- C49-titanium disilicide (001) surface, film thickness 5.4 Å: BLYP (remark: doubtful: it includes the strain energy of another functional's geometry) E_surf 1.14 J m-2